PBE+D3(BJ) gives a two-dimensional structure of ordered Bi2Te1.5S1.5 (remark: doubtful) a hole effective mass (harmonic mean over directions) of 0.294 mₑ.
r²SCAN+D3(BJ) predicts that a two-dimensional structure of SiSSe (P3m1) (3-layer slab) has a hole effective mass (harmonic mean over directions) of 0.402 mₑ.
r²SCAN+D3(BJ) predicts that a two-dimensional structure of HfSSe (C2/m) (number of layers: 1) has a hole effective mass (harmonic mean over directions) of 0.227 mₑ.
PBE+D3(BJ) predicts that ordered BeSi0.5Ge0.5As2 (I-4) has a hole effective mass (harmonic mean over directions) of 0.183 mₑ.